Calculated properties

CdZnF4 (cadmium zinc fluoride) (space group Cmmm), at p = 3 GPa by PBEsol+D3 -> volume 13 Å³ per atom
Ruddlesden-Popper Sr2HfO4 (space group I4/mmm), +2% uniaxial strain along [100], other dimensions held by PBE -> calculated electronic band gap 3.6 eV